Zn2HfSnO6 (space group P21/c) / HSE06 hybrid DFT (remark: doubtful: it includes the strain energy of another functional's geometry) / energy relative to the composition-weighted average of ZnHfO3 and ZnSnO3 in their Pnma forms: -0.707 meV atom⁻¹